Computed values

When Hf substituting for Zr (HfZr) (next to 3 C and 3 N) in Zr4CN3 (space group No. 166) (1 out of 16) is calculated with PBE, the substitutional energy is -0.07 eV.